1. bare monoclinic HfO2(001), surface Hf atom (bonded to 5 O, and to O of the adsorbate; 1.3 Å below the adsorbate-free surface's top heavy atom) beside intact adsorbed Mo(CO)6, coverage 0.95 per nm²: r2SCAN+rVV10 (remark: the surface is metastable, as it has a lower form; a bond of the surface opens) minimum bond distance r_min(Hf–O) 1.99 Å, d_max(Hf–O) 2.20 Å, surface–adsorbate Hf–O bond length 2.09 Å